Simulation summary

[r²SCAN] YScCu10 (space group Pmmm): reflectance at 450 nm = 51 %, reflectance at 550 nm = 58 %, reflectance at 633 nm = 62 %, reflectance at 650 nm = 63 %